| compound | symmetry | case | functional | remark | result |
|---|---|---|---|---|---|
| zinc-blende BeSe | F-43m | neutral Li interstitial, 32-atom cell | PBEsol+D3(BJ) | doubtful | net spin magnetic moment per cell 0.001 μ_B; largest local magnetic moment (spin contribution) 0.000 μ_B |
| Na2Sr2CS | P-6 | As substituting for S (site 2 of 3), 1 in 6 | RPBE+D3 | doubtful | net spin magnetic moment per cell 1 μ_B |
| ZnInAlO4 | R3m | neutral Al vacancy, 49-atom cell | DFT (PBEsol) | - | net spin magnetic moment per cell 3 μ_B; largest local magnetic moment (spin contribution) 0.419 μ_B |
| Sc<sub>2</sub>InN<sub>3</sub> | Immm | neutral V<sub>Sc</sub> defect, 30 atoms per supercell | DFT (PBE) | doubtful: the moment doesn't fit the electron count, so bands are partly filled on this k-mesh | net spin magnetic moment per cell 1.549 μ_B; largest local magnetic moment (spin contribution) 0.182 μ_B |
| Li<sub>6</sub>VBr<sub>8</sub> | I4/mmm | Te<sub>Br</sub> defect (6-fold site), 1 in every 16 substituted | DFT-LDA | - | net spin magnetic moment per cell 5 μ_B; largest local magnetic moment (spin contribution) 2.224 μ_B |
| Zn<sub>2</sub>SSe | R3m | Ga<sub>Zn</sub> defect (next to 3 S and 1 Se), 1 in every 14 substituted | DFT-LDA | doubtful: the moment doesn't fit the electron count, so bands are partly filled on this k-mesh | net spin magnetic moment per cell 0.778 μ_B; largest local magnetic moment (spin contribution) 0.212 μ_B |
| HfZnO3 | R32 | neutral F interstitial, 40-atom cell | DFT-LDA | doubtful: the moment doesn't fit the electron count, so bands are partly filled on this k-mesh | net spin magnetic moment per cell 0.836 μ_B; largest local magnetic moment (spin contribution) 0.140 μ_B |
| InGa<sub>3</sub>S<sub>4</sub> | P3m1 | Zn<sub>In</sub> defect, 1 in every 4 substituted | optB88-vdW | doubtful | net spin magnetic moment per cell 0.000 μ_B; largest local magnetic moment (spin contribution) 0.000 μ_B |